Computed values

According to transition-state theory on r²SCAN+rVV10, the reaction O-H* + AsH3 → O-AsH2* + H2 on dried a-SiO2 substrate with strained Si exposed at the surface and free OH at 1.4 groups/nm² (surface cell area 1.45 nm², p = 10 Pa) (remark: this method missed its lab check on sticking probabilities; one patch of a glass that a learned potential made; the slab has a lower form; with estimated vibrations) has a log₁₀ of the net reaction rate per surface site (s⁻¹) at 150 °C, side reactions ignored of -24.9, a log₁₀ of the net reaction rate per surface site (s⁻¹) at 250 °C, side reactions ignored of -19.8, a log₁₀ of the net reaction rate per surface site (s⁻¹) at 350 °C, side reactions ignored of -16.4 and a log₁₀ of the net reaction rate per surface site (s⁻¹) at 450 °C, side reactions ignored of -13.9.